hybrid DFT (HSE06) gives Re on Si's site in α-quartz SiO2 [P3221] (charge +1, spin 1, about C2 symmetry, nucleus: Re with 4 O at 1.82 to 1.83 Å, part of the defect and with the most spin) (remark: transition-metal guests' couplings missed their lab check; the orbital term is left out, and may be large) an anisotropic ¹⁸⁷Re hyperfine constant b (A∥ = a + 2b) of -33.9 MHz.